Computed values

intermetallic TiCuAl2 in #123 by PBEsol -> logarithmically averaged phonon energy ħω_log 21.0 meV, electron–phonon coupling constant times mean square phonon energy 162 meV²
Y2SbO2 in I4/mmm by r2SCAN -> minimum ħω_p over polarizations 0.31 eV, solar absorptivity of a planar surface 46 %, daylight transmittance at a film thickness of 200 nm 57 %, Ep,mid/Ep,max of the three principal plasma energies 1
beta-NaFeO2-type LiInS2 by Pollmann-Büttner model on r²SCAN, with the ions' screening -> direct-exciton EB with ionic screening included 0.0843 eV, exciton radius for the direct transition with phonon screening 11.9 Å
BaNdO(BO3) in #155 by HSE06 (remark: 4f levels left out) -> computed Eg (direct) 4.81 eV